DFT results

1. V_O defect in amorphous In-Zn oxide, In/Zn = 2/1, independent structural model 6 with 168 atoms: HSE06 (remark: a learned potential made the glass; not checked against measurements) long-range diffusion barrier relative to the most stable site, q = +2 0.91 eV
2. atomic F adsorbed on Ni-terminated δ-Ni2Si(100) (axes b < a < c): RPBE//rev-vdW-DF2 (remark: the same calculation in rev-vdW-DF2 missed its lab check on binding energies) harmonic Gibbs free energy of adsorption at 10 Pa and 200 °C -3.26 eV, harmonic Gibbs free energy of adsorption at 10 Pa and 300 °C -3.06 eV, harmonic Gibbs free energy of adsorption at 10 Pa and 400 °C -2.86 eV
3. amorphous phase of InGaZnO$_4$ (270 K/ps quench), O atom (bonded to 2 In and 1 Ga; 2.79 Å from the defect) at an O vacancy (charge 0; the missing O was bonded to 1 In and 2 Ga; nearest metals Ga at 1.4 Å, Ga at 1.5 Å, In at 2.3 Å, In at 3.3 Å and In at 3.7 Å): r2SCAN (remark: such values missed their lab check; a learned potential made the glass; includes a lasting rearrangement of the glass) ¹⁷O quadrupole coupling C_Q (eQV_zz/h) 3.43 MHz, EFG tensor asymmetry 0.67
4. acetylacetone (enol) adsorbed on fluorinated α-Al2O3(0001), with 15.3 bridging F per nm², adsorbed without dissociation, 0.73/nm²: ωB97M-V//r2SCAN+rVV10 (remark: not checked against measurements) electronic adsorption energy ΔE$_{ads}$, exothermic negative -0.51 eV